First-principles data

[PBE] niobium carbide (NbC) in P-6m2, on the lattice of WC: DOS within ~0.2 eV of EF = 0.671 states/eV per atom, average vF = 4.354 10⁵ m/s
[LDA (VWN)] Mg2Ni intermetallic in Fm-3m: DOS within ~0.2 eV of EF = 0.393 states/eV per atom, average vF = 7.613 10⁵ m/s
[PBE] VWS2Se2 in P3m1: DOS within ~0.2 eV of EF = 0.232 states/eV per atom, degree of spin polarisation around EF = -43.09 %, max. atomic spin moment ms = 1.087 μ_B
[PBEsol] WMoIrCoCu4 in Amm2, +1% biaxial strain in the (001) plane: DOS within ~0.2 eV of EF = 0.951 states/eV per atom, total energy per atom referenced to zero strain = 2.497 meV per atom, average in-plane stress (σxx + σyy)/2 (tensile > 0) = 3.178 GPa
[SCAN] ordered GaTe0.5Se0.5 in R-3m, +2% biaxial strain in the (11-20) plane: DOS within ~0.2 eV of EF = 0.402 states/eV per atom
[rev-vdW-DF2] chromium tantalum telluride (CrTaTe4) in P2/m, +2% uniaxial strain along [010], other dimensions held: DOS within ~0.2 eV of EF = 0.428 states/eV per atom, degree of spin polarisation around EF = -1.83 %, max. atomic spin moment ms = 2.706 μ_B, total energy per atom referenced to zero strain = 2.560 meV per atom, uniaxial tensile stress (negative in compression) = 1.569 GPa
[r2SCAN+D3(BJ)] gold zinc germanide (AuZn2Ge2) in Ccc2: DOS within ~0.2 eV of EF = 0.337 states/eV per atom
[PBEsol] CaCu5-type LaNi5 in P6/mmm, +0.8% biaxial strain in the (0001) plane: DOS within ~0.2 eV of EF = 1.016 states/eV per atom, degree of spin polarisation around EF = -27.61 %, max. atomic spin moment ms = 0.353 μ_B, total energy per atom referenced to zero strain = 1.403 meV per atom, average in-plane stress (σxx + σyy)/2 (tensile > 0) = 2.090 GPa
[PBE] RuCoNi intermetallic in I4mm: DOS within ~0.2 eV of EF = 1.421 states/eV per atom, average vF = 2.992 10⁵ m/s, degree of spin polarisation around EF = -4.00 %, max. atomic spin moment ms = 0.909 μ_B
[r2SCAN+rVV10] titanium tungsten oxide (TiWO4) in I-4m2: DOS within ~0.2 eV of EF = 0.305 states/eV per atom
[PBE] SnIn2S2Te2 in I-4m2, on the lattice of SnBi2S2Te2: DOS within ~0.2 eV of EF = 0.317 states/eV per atom
[PBE] silver mercury iodide (AgHgI2), free-standing 2D crystal: DOS within ~0.2 eV of EF = 0.341 states/eV per atom
[PBEsol] Ta2W2MoS10, sheet: DOS within ~0.2 eV of EF = 0.352 states/eV per atom
[PBEsol] ordered Ta0.5Nb0.5C in R-3m, +3% biaxial strain in the (0001) plane, other dimensions held: DOS within ~0.2 eV of EF = 0.370 states/eV per atom, average vF = 6.906 10⁵ m/s
[r2SCAN] HfTi3N4 in Cmmm, +3% biaxial strain in the (100) plane: DOS within ~0.2 eV of EF = 0.425 states/eV per atom, total energy per atom referenced to zero strain = 31.11 meV per atom, average in-plane stress (σxx + σyy)/2 (tensile > 0) = 16.05 GPa
[PBEsol] NbMoCSi in Pmm2: DOS within ~0.2 eV of EF = 0.470 states/eV per atom, average vF = 3.923 10⁵ m/s